First-principles data

According to r2SCAN meta-GGA, Cu6Mg6Zn [No. 191] has a states at the Fermi level of 0.30 per eV per atom.